Calculated properties

Compound, Space group, Case, Method, Remark, EA [eV]
Mo4S5Se2Te, -, ultrathin sheet, HISS, doubtful, 3.80
Ag2MgSiTe4(100), "I-42m, tetragonal", 9.4 Å film, HSE06, "doubtful: the cells may differ in a second way, such as a distortion that only some of them made, so their differences needn't come from the stated change", 4.35
Hf4S7Se, "Cm, monoclinic", "ultrathin sheet, 1 layer", r²SCAN+D3(BJ), -, 5.06
ZrSnPtS6 (zirconium tin platinum sulfide), "Cm, monoclinic", "ultrathin sheet, 1 layer", MS-B86bl, -, 4.87
Mg2HgZn2Se5 (magnesium mercury zinc selenide), "R3m, rhombohedral", "(11-20) face, 4.1 Å film", PBEsol, -, 3.69
AsSe2, C2, "sheet, 2 layers", r²SCAN+D3(BJ), doubtful, 3.65
AlAsSiS, "P3m1, trigonal", "ultrathin sheet, 1 layer", r²SCAN+D3(BJ), doubtful, 3.91
Li2O, Pnma, "(010) surface, 9.3 Å film", r²SCAN+rVV10, -, 1.09
Li2TlAsI6, -, "(11-20) film, about 11 Å thick (on the ordered crystal's own axes), with Cl for the outermost I", PBEsol, doubtful: a label or description may not fit the structure that was computed, 4.36
Mg2CdHgTe4, P3m1, "(11-20) surface, 6.9 Å film", PBEsol, -, 3.63
Hf2TiSiC4, P3m1, "(11-20) surface, 5.1 Å film", optB88-vdW, -, 2.65
Ba2CN2Br2(010), "C2/m, monoclinic", 11.5 Å film, PBEsol, -, 1.53